[PBEsol+DMFT] NiAs-type AlP (P63/mmc), Pd substituting for Al, 1 in 24: largest local d moment surviving at long times in the paramagnet = 0.020 μ_B, instantaneous d-shell moment (maximum over sites) = 0.863 μ_B
[PBEsol+DMFT] Pt3MnLa2As4 (P-4m2, #115), V_As^{0} (site 3 of 3), 30-atom cell (remark: not the ground state): largest local d moment surviving at long times in the paramagnet = 3.805 μ_B, instantaneous d-shell moment (maximum over sites) = 3.909 μ_B
[PBEsol+DMFT] kieserite-type H2NiSeO5, V_O^{0} (next to 2 H), 36-atom cell: largest local d moment surviving at long times in the paramagnet = 1.870 μ_B, instantaneous d-shell moment (maximum over sites) = 1.907 μ_B
[PBEsol+DMFT] TiS (P-6m2, #187): largest local d moment surviving at long times in the paramagnet = 0.071 μ_B, instantaneous d-shell moment (maximum over sites) = 1.587 μ_B
[PBEsol+DMFT] Ru2Ba3KO9 (P-3m1, #164), S_O (5-fold site), 1 in 18 (remark: not the ground state): largest local d moment surviving at long times in the paramagnet = 2.022 μ_B, instantaneous d-shell moment (maximum over sites) = 2.450 μ_B
[PBEsol+DMFT] MnCo3Ga2 (Cmmm): largest local d moment surviving at long times in the paramagnet = 3.426 μ_B, instantaneous d-shell moment (maximum over sites) = 3.610 μ_B
[PBEsol+DMFT] MnB2TiO6 (R-3, #148), Al_B, 25% Al: largest local d moment surviving at long times in the paramagnet = 4.868 μ_B, instantaneous d-shell moment (maximum over sites) = 4.882 μ_B
[PBEsol+DMFT] La2Co3PtAs4 (P-4m2), neutral Co-on-La antisite, 30-atom cell: largest local d moment surviving at long times in the paramagnet = 1.181 μ_B, instantaneous d-shell moment (maximum over sites) = 1.689 μ_B